At the DFT (r2SCAN) level, Li6SrIn6Ge6 (#166) (nonmagnetic calculation) shows a formation enthalpy of -0.34 eV atom⁻¹. At the DFT (r2SCAN) level, Ca2MoO5 (#14) (nonmagnetic calculation) shows a formation enthalpy of -2.81 eV atom⁻¹.